LAK on r2SCAN geometries gives a Ga atom (bonded to 4 O; to 5 O without the defect; 2.15 Å from the defect) at an O vacancy (charge +2; the missing O was bonded to 2 In and 2 Ga; nearest metals In at 2.1 Å, Ga at 2.2 Å, In at 2.2 Å, Ga at 2.5 Å and Ga at 3.7 Å) in a-InGaO (In:Ga = 2:1) (remark: such values missed their lab check; a learned potential made the glass) a quadrupole coupling C_Q of ⁷¹Ga of 19.4 MHz.

r²SCAN gives a Ga atom (bonded to 4 O; 3.54 Å from the defect) at an O vacancy (charge +2; the missing O was bonded to 1 In, 1 Ga and 2 Zn; nearest metals Zn at 2.2 Å, Zn at 2.4 Å, Ga at 2.5 Å, In at 2.6 Å and Ga at 3.5 Å) in amorphous InGaZnO4 (remark: such values missed their lab check; a learned potential made the glass) a quadrupole coupling C_Q of ⁷¹Ga of -6.2 MHz and a field-gradient asymmetry η of 0.56.

LAK on r2SCAN geometries predicts that a Ga atom (bonded to 4 O; 3.26 Å from the defect) at an O vacancy (charge 0; the missing O was bonded to 3 Ga; nearest metals Ga at 1.4 Å, Ga at 1.7 Å, Ga at 2.8 Å, Ga at 3.1 Å and Ga at 3.3 Å) in amorphous In-Ga oxide (In:Ga = 1:5) (remark: such values missed their lab check; a learned potential made the glass; includes a lasting rearrangement of the glass; the sign means little, as η is near 1) has a quadrupole coupling C_Q of ⁷¹Ga of 18.9 MHz.

HSE06 on r2SCAN geometries gives a Ga atom (neighbours O at 1.81, 1.83, 1.90 and 1.93 Å; nearest metal Ga at 2.74 Å; 2.48 Å from the defect) at interstitial H (charge +1; as a hydroxyl; nearest metals Ga at 2.5 Å, Ga at 2.5 Å, Ga at 2.8 Å, Zn at 3.1 Å and Zn at 3.3 Å) in amorphous Ga-Zn oxide (Ga:Zn = 5:1) (remark: such values missed their lab check; a learned potential made the glass) a quadrupole coupling C_Q of ⁷¹Ga of -29.5 MHz and a field-gradient asymmetry η of 0.60.

LAK on r2SCAN geometries gives a Ga atom (bonded to 4 O; 3.37 Å from the defect) at an O vacancy holding one H (charge -1; as H on metal; the missing O was bonded to 3 In and 1 Zn; nearest metals Zn at 1.7 Å, In at 1.9 Å, In at 2.0 Å, In at 2.4 Å and Ga at 3.7 Å) in non-crystalline In–Ga–Zn oxide with [In]:[Ga]:[Zn] = 2:1:1 (remark: such values missed their lab check; a learned potential made the glass; it may ionize in a larger cell; metals trap two of the electrons, and in HSE06 such forms are almost never as stable as charge +1) a quadrupole coupling C_Q of ⁷¹Ga of 20.1 MHz.

HSE06 on r2SCAN geometries predicts that a Ga atom (bonded to 4 O at 1.81 to 1.89 Å) in a-InGaO (In:Ga = 1:2) (melt-quench model no. 6, without defects) (remark: such values missed their lab check; a learned potential made the glass) has a quadrupole coupling C_Q of ⁷¹Ga of 21.0 MHz.

HSE06 on r2SCAN geometries predicts that a Ga atom (with a share of the trapped electrons; neighbours O at 1.87, 1.90 and 1.93 Å; nearest metal Ga at 2.46 Å; 3.48 Å from the defect) at an O vacancy holding one H (charge -1; as H on metal; the missing O was bonded to 2 Ga and 1 Zn; nearest metals Ga at 1.6 Å, Zn at 1.8 Å, Ga at 3.1 Å, Zn at 3.4 Å and Ga at 3.5 Å) in a-GaZnO (Ga:Zn = 2:1) (remark: such values missed their lab check; a learned potential made the glass; metals trap two of the electrons) has a quadrupole coupling C_Q of ⁷¹Ga of -25.7 MHz and a field-gradient asymmetry η of 0.74.

LAK on r2SCAN geometries gives a Ga atom (neighbours O at 1.82, 1.82, 1.90 and 1.92 Å; nearest metal Ga at 2.65 Å; 3.52 Å from the defect) at an O vacancy (charge +2; the missing O was bonded to 2 Ga and 1 Zn; nearest metals Ga at 2.0 Å, Zn at 2.1 Å, Zn at 2.7 Å, Ga at 3.2 Å and Ga at 3.2 Å) in non-crystalline In–Ga–Zn oxide with [In]:[Ga]:[Zn] = 2:3:1 (remark: such values missed their lab check; a learned potential made the glass; includes a lasting rearrangement of the glass) a quadrupole coupling C_Q of ⁷¹Ga of 19.2 MHz and a field-gradient asymmetry η of 0.15.

LAK on r2SCAN geometries gives a Ga atom (bonded to 4 O; 3.70 Å from the defect) at an O vacancy (charge +2; the missing O was bonded to 3 Ga; nearest metals Ga at 2.4 Å, Ga at 2.7 Å, Ga at 2.9 Å, Ga at 3.3 Å and Ga at 3.5 Å) in amorphous In-Ga-Zn oxide (In:Ga:Zn = 1:4:1) (remark: such values missed their lab check; a learned potential made the glass; the sign means little, as η is near 1) a quadrupole coupling C_Q of ⁷¹Ga of -15.2 MHz.

LAK on r2SCAN geometries predicts that a Ga atom (bonded to 4 O; 3.34 Å from the defect) at interstitial H (charge -1; as H on metal; nearest metals Ga at 1.6 Å, Zn at 2.1 Å, In at 2.8 Å, Zn at 3.0 Å and Zn at 3.2 Å) in non-crystalline In–Ga–Zn oxide with [In]:[Ga]:[Zn] = 1:2:1 (remark: such values missed their lab check; a learned potential made the glass; usually not the lowest form at this charge) has a quadrupole coupling C_Q of ⁷¹Ga of 10.6 MHz.

HSE06 on r2SCAN geometries gives a Ga atom (bonded to 5 O at 1.86 to 2.16 Å) in non-crystalline In–Ga–Zn oxide with [In]:[Ga]:[Zn] = 3:2:1 (melt-quench model no. 8, without defects) (remark: such values missed their lab check; a learned potential made the glass) a quadrupole coupling C_Q of ⁷¹Ga of -18.4 MHz.

r²SCAN gives a Ga atom (bonded to 5 O at 1.88 to 2.01 Å) in amorphous Ga2O3 (defect-free, quenched sample 8) (remark: such values missed their lab check; a learned potential made the glass; the sign means little, as η is near 1) a quadrupole coupling C_Q of ⁷¹Ga of -18.1 MHz and a field-gradient asymmetry η of 0.98.

LAK on r2SCAN geometries gives a Ga atom (bonded to 5 O; to 4 O without the defect; 2.64 Å from the defect) at an O vacancy (charge 0; the missing O was bonded to 3 Ga; nearest metals Ga at 1.6 Å, Ga at 2.5 Å, Zn at 2.6 Å, Ga at 2.6 Å and Ga at 3.3 Å) in non-crystalline In–Ga–Zn oxide with [In]:[Ga]:[Zn] = 1:3:2 (remark: such values missed their lab check; a learned potential made the glass) a quadrupole coupling C_Q of ⁷¹Ga of -16.3 MHz.

r²SCAN gives a Ga atom (bonded to 5 O at 1.85 to 2.20 Å) in a-InGaO (In:Ga = 1:1) (melt-quench model no. 6, without defects) (remark: such values missed their lab check; a learned potential made the glass) a quadrupole coupling C_Q of ⁷¹Ga of 22.0 MHz and a field-gradient asymmetry η of 0.34.

r²SCAN gives a Ga atom (bonded to 4 O; 3.95 Å from the defect) at an O vacancy (charge 0; the missing O was bonded to 1 Ga and 3 Zn; nearest metals Ga at 1.4 Å, Zn at 1.7 Å, Zn at 2.0 Å, Zn at 2.3 Å and Zn at 3.4 Å) in a-GaZnO (Ga:Zn = 1:5) (remark: such values missed their lab check; a learned potential made the glass) a quadrupole coupling C_Q of ⁷¹Ga of 15.0 MHz and a field-gradient asymmetry η of 0.56.

r²SCAN gives a Ga atom (bonded to 5 O; 3.72 Å from the defect) at an O vacancy (charge +2; the missing O was bonded to 3 In and 1 Ga; nearest metals In at 2.0 Å, In at 2.0 Å, Ga at 2.2 Å, In at 2.6 Å and Ga at 3.7 Å) in a-InGaO (In:Ga = 3:1) (remark: such values missed their lab check; a learned potential made the glass) a quadrupole coupling C_Q of ⁷¹Ga of 5.3 MHz and a field-gradient asymmetry η of 0.23.

r²SCAN predicts that a Ga atom (bonded to 4 O; 3.04 Å from the defect) at an O vacancy with one H 2.2 Å away (charge -1; as H on metal; the missing O was bonded to 1 In, 1 Ga and 2 Zn; the metals nearest to the vacant site are Zn at 1.4 Å, Ga at 1.5 Å, Zn at 2.0 Å, In at 2.4 Å and Zn at 3.4 Å) in amorphous In-Ga-Zn oxide (In:Ga:Zn = 4:2:3) (remark: such values missed their lab check; a learned potential made the glass; it may ionize in a larger cell; metals trap two of the electrons, and in HSE06 such forms are almost never as stable as charge +1) has a quadrupole coupling C_Q of ⁷¹Ga of -16.6 MHz and a field-gradient asymmetry η of 0.69.

HSE06 on r2SCAN geometries predicts that a Ga atom (bonded to 4 O; to 5 O without the defect; 2.10 Å from the defect) at an O vacancy (charge 0; the missing O was bonded to 2 In and 2 Ga; nearest metals In at 1.9 Å, Ga at 2.1 Å, Ga at 2.2 Å, In at 2.4 Å and Zn at 2.9 Å) in non-crystalline In–Ga–Zn oxide with [In]:[Ga]:[Zn] = 2:1:2 (remark: such values missed their lab check; a learned potential made the glass; it may ionize in a larger cell) has a quadrupole coupling C_Q of ⁷¹Ga of 31.7 MHz.

r²SCAN gives a Ga atom (with a share of the trapped electrons; neighbours O at 1.86, 1.91 and 1.92 Å; nearest metal Zn at 2.41 Å; 1.97 Å from the defect) at an O vacancy (charge 0; the missing O was bonded to 2 In, 1 Ga and 1 Zn; nearest metals Zn at 1.7 Å, Ga at 2.0 Å, In at 2.4 Å, In at 2.6 Å and Ga at 3.2 Å) in amorphous In-Ga-Zn oxide (In:Ga:Zn = 4:1:1) (remark: such values missed their lab check; a learned potential made the glass) a quadrupole coupling C_Q of ⁷¹Ga of -19.0 MHz and a field-gradient asymmetry η of 0.64.

HSE06 on r2SCAN geometries gives a Ga atom (bonded to 4 O; 1.83 Å from the defect) at an O vacancy (charge +2; the missing O was bonded to 3 Ga; nearest metals Ga at 1.8 Å, Ga at 2.2 Å, Ga at 2.5 Å, Zn at 2.9 Å and Zn at 3.8 Å) in a-GaZnO (Ga:Zn = 1:1) (remark: such values missed their lab check; a learned potential made the glass; includes a lasting rearrangement of the glass) a quadrupole coupling C_Q of ⁷¹Ga of -15.6 MHz.

r²SCAN gives a Ga atom (bonded to 4 O; 3.92 Å from the defect) at an O vacancy holding two H (charge 0; as two H on metals; the missing O was bonded to 2 Ga and 1 Zn; nearest metals Ga at 1.8 Å, Ga at 1.9 Å, Zn at 2.5 Å, Ga at 2.6 Å and Zn at 3.2 Å) in non-crystalline In–Ga–Zn oxide with [In]:[Ga]:[Zn] = 1:3:6 (remark: such values missed their lab check; a learned potential made the glass; the sign means little, as η is near 1) a quadrupole coupling C_Q of ⁷¹Ga of 16.3 MHz and a field-gradient asymmetry η of 0.94.